Simulation summary

compound & space group & case & method & result \\
\hline
wolframite-type scandium tantalate & - & temperature: 300 & DFT (r2SCAN) & lattice thermal conductivity in its best direction at 300 K by the Boltzmann equation in r2SCAN 11.90 W/(m K); mean lattice thermal conductivity with one isotope of each element at 300 K by the Boltzmann equation in r2SCAN 9.46 W/(m K); share of the heat-carrying phonons' scattering that is by four-phonon collisions at 300 K by the Boltzmann equation in r2SCAN 3.2 %; free path beyond which half of the heat is carried at 300 K by the Boltzmann equation in r2SCAN 41.9 nm; lattice thermal conductivity along a at 300 K by the Boltzmann equation in r2SCAN 9.74 W/(m K); lattice thermal conductivity along b at 300 K by the Boltzmann equation in r2SCAN 6.75 W/(m K) \\
α-Zn3(PO4)2 & C2/c & - & DFT (r2SCAN) & lattice thermal conductivity in its best direction at 300 K by the Boltzmann equation in r2SCAN 2.62 W/(m K) \\
corundum-type Mg4Ta2O9 & P-3c1 & - & DFT (r2SCAN) & lattice thermal conductivity in its best direction at 300 K by the Boltzmann equation in r2SCAN 8.49 W/(m K) \\
tetragonal AgGa$_{2}$AsTe$_{2}$ & I$\bar{4}$m2 & - & r2SCAN+rVV10 & lattice thermal conductivity in its best direction at 300 K by the Boltzmann equation in r2SCAN 3.06 W/(m K) \\
orthorhombic SrCaMgBi$_{2}$ & Cmc2$_{1}$ & - & r2SCAN+rVV10 & lattice thermal conductivity in its best direction at 300 K by the Boltzmann equation in r2SCAN 2.22 W/(m K) \\
monoclinic MgZn$_{2}$Se$_{3}$ & Cc & - & DFT (r2SCAN) & lattice thermal conductivity in its best direction at 300 K by the Boltzmann equation in r2SCAN 12.22 W/(m K) \\
orthorhombic Ba$_{2}$BiInSe$_{5}$ & Cmc2$_{1}$ & - & r2SCAN+rVV10 & lattice thermal conductivity in its best direction at 300 K by the Boltzmann equation in r2SCAN 2.14 W/(m K) \\
Sr2GeO4 & I4/mmm & - & DFT (r2SCAN) & lattice thermal conductivity in its best direction at 300 K by the Boltzmann equation in r2SCAN 10.28 W/(m K) \\
rhombohedral MgPdF$_{6}$ & R$\bar{3}$ & - & DFT (r2SCAN) & lattice thermal conductivity in its best direction at 300 K by the Boltzmann equation in r2SCAN 12.97 W/(m K) \\
half-Heusler ZrCoSb & - & - & DFT (r2SCAN) & lattice thermal conductivity in its best direction at 300 K by the Boltzmann equation in r2SCAN 25.85 W/(m K) \\
ilmenite magnesium metastannate & - & - & DFT (r2SCAN) & lattice thermal conductivity in its best direction at 300 K by the Boltzmann equation in r2SCAN 14.00 W/(m K) \\
monoclinic Cd$_{2}$Sn$_{2}$AsP$_{3}$ & C2 & - & DFT (r2SCAN) & lattice thermal conductivity in its best direction at 300 K by the Boltzmann equation in r2SCAN 13.07 W/(m K); rise in the lattice thermal conductivity in r2SCAN at 300 K with one isotope of each element 2.4 % \\
rhombohedral NaInS$_{2}$ & R$\bar{3}$m & - & DFT (r2SCAN) & lattice thermal conductivity in its best direction at 300 K by the Boltzmann equation in r2SCAN 3.37 W/(m K) \\
cubic K$_{3}$SbTe$_{3}$ & P2$_{1}$3 & - & DFT (r2SCAN) & lattice thermal conductivity in its best direction at 300 K by the Boltzmann equation in r2SCAN 0.24 W/(m K) \\
monoclinic Ca$_{3}$AlN$_{3}$ & P2$_{1}$/c & - & DFT (r2SCAN) & lattice thermal conductivity in its best direction at 300 K by the Boltzmann equation in r2SCAN 3.59 W/(m K) \\
orthorhombic Mg$_{2}$SnGeN$_{4}$ & Pmn2$_{1}$ & - & DFT (r2SCAN) & lattice thermal conductivity in its best direction at 300 K by the Boltzmann equation in r2SCAN 58.89 W/(m K) \\